Calculated properties

RbCoCrF6 (P312)
functional: PBEsol
calculated E$_{g}$: 0.00 eV

W2FePt9 (P4/mmm)
functional: PET-OMat-S (machine-learned potential)
heat of formation: -0.17 eV per atom